First-principles data

| formula | space group | case | functional | ion-clamped dielectric constant (Eg increased to the HSE06 value) | total (electronic + ionic) dielectric constant with the gap shifted to that of HSE06 |
|---|---|---|---|---|---|
| BePtS2 | P42/mmc | carriers: both | PBEsol, with the gap widened to HSE06's | 7.7 | 8.6 |
| WTe2 | P6_3/mmc | carriers: holes | PBEsol, with the gap widened to HSE06's | 15.8 | 16.7 |
| B3 BeTe | - | carriers: electrons | PBEsol, with the gap widened to HSE06's | 6.7 | 7.8 |
| BaMg2Sb2 | P-3m1 | carriers: electrons | PBEsol, with the gap widened to HSE06's | 9.6 | 16.7 |
| ordered Ge0.75Si0.25 | P-4m2 | - | PBEsol, with the gap widened to HSE06's | 14.4 | 14.4 |
| Zn2VN3 | Cmc21 | - | PBEsol, with the gap widened to HSE06's | 7.4 | 16.2 |
| Cd2AsI | I-42d | carriers: holes | PBEsol, with the gap widened to HSE06's | 6.8 | 12.1 |
| CdBe5Se6 | Cm | carriers: holes | PBEsol, with the gap widened to HSE06's | 5.7 | 8.0 |